Simulation summary

With HSE06, we obtain for PtMnTaTi (space group F-43m) (remark: without LO-TO splitting) a highest zone-center phonon of 256 cm⁻¹. With r2SCAN, we obtain for In4As2NP (space group Cm) (+3% [001] uniaxial strain) (remark: without LO-TO splitting) a highest zone-center phonon of 446 cm⁻¹. With SevenNet-l3i5 (machine-learned potential), we obtain for Ga3InPSb2As (space group Pmm2) (uniaxial ε_[001] = -3%, ε⊥ = 0) (remark: without LO-TO splitting) a highest zone-center phonon of 328 cm⁻¹. Calculations on ScAg2F5 (space group Immm) (at 6 GPa) with PBEsol (remark: without LO-TO splitting) yield a highest zone-center phonon of 551 cm⁻¹.